* Cu₂CsAtCl₂ (P2₁/m, monoclinic): r2SCAN+rVV10 electron effective mass 0.36 m_e
* SnTb₂S₅ (Pbam, orthorhombic): DFT-r2SCAN electron effective mass 0.26 m_e
* rubidium hexafluorophosphate (RbPF₆) (R3̄m, rhombohedral): DFT-r2SCAN electron effective mass 0.59 m_e
* CsBiSnI6 (P312): r2SCAN+rVV10 electron effective mass 1.40 m_e
* ErCsGeSe₃ (P2₁/m, monoclinic): r2SCAN+rVV10 electron effective mass 0.44 m_e
* CrLi₈S₆ (P6₃cm, hexagonal): DFT-r2SCAN electron effective mass 10.00 m_e
* Mn₅Ba₆O₁₆ (Cmce, orthorhombic): r2SCAN+U electron effective mass 24.00 m_e
* MnBaS₃ (C2/c, monoclinic): DFT-r2SCAN electron effective mass 1.10 m_e
* KHf₂As₃O₁₂ (R3̄c, rhombohedral): DFT-r2SCAN electron effective mass 0.56 m_e
* Fr2LiAsO4 (Cmc21): DFT-r2SCAN electron effective mass 0.36 m_e
* MgMoO₄·H₂O (P1̄, triclinic): DFT-r2SCAN electron effective mass 5.90 m_e
* C₁₀H₉F₂N₃O (P1̄, triclinic): r2SCAN+rVV10 electron effective mass 5.70 m_e
* Mn3In2Sb3O14 (C2/m): r2SCAN+U electron effective mass 0.30 m_e
* Cs2CdH2Br6 (C2/m): r2SCAN+rVV10 electron effective mass 0.40 m_e
* Al₂GaN₃ (Cc, monoclinic): DFT-r2SCAN electron effective mass 0.29 m_e
* C8H16Cl2N4O2 (P21): r2SCAN+rVV10 electron effective mass 3.50 m_e
* Ba₂Sb₃ (P2₁/c, monoclinic): r2SCAN+rVV10 electron effective mass 0.57 m_e
* CuTlLiF₆ (P3̄1c, trigonal): DFT-r2SCAN electron effective mass 8.30 m_e
* Cd₂RaSb₂ (P3̄m1, trigonal): r2SCAN+rVV10 electron effective mass 0.11 m_e
* HgK₃Rb₃Br₈ (R3̄m, rhombohedral): r2SCAN+rVV10 electron effective mass 0.77 m_e
* RbK2NaBr4 (Cmcm): r2SCAN+rVV10 electron effective mass 0.40 m_e
* KMnPuS3 (Cmcm): r2SCAN+rVV10 electron effective mass 9.50 m_e
* Zr₂CoNaF₁₁ (C2/m, monoclinic): r2SCAN+U electron effective mass 23.00 m_e
* HgNdCsSe₃ (Cmcm, orthorhombic): r2SCAN+rVV10 electron effective mass 0.29 m_e
* Al₂ScLa₃O₉ (P3̄m1, trigonal): DFT-r2SCAN electron effective mass 0.65 m_e
* C12H11NO3S2 (P-1): r2SCAN+rVV10 electron effective mass 1.70 m_e
* zirconium pyroarsenate (ZrAs₂O₇) (P2₁/c, monoclinic): DFT-r2SCAN electron effective mass 1.00 m_e
* CsAsH₂ (Pmmn, orthorhombic): r2SCAN+rVV10 electron effective mass 0.63 m_e
* ReRbCl₄ (Cmcm, orthorhombic): r2SCAN+rVV10 electron effective mass 9.00 m_e
* ZrOF2 (Pca21): r2SCAN+rVV10 electron effective mass 4.00 m_e
* CaHfP₂O₈ (C2/m, monoclinic): DFT-r2SCAN electron effective mass 1.50 m_e
* InIrSe3 (C2/m): r2SCAN+rVV10 electron effective mass 0.76 m_e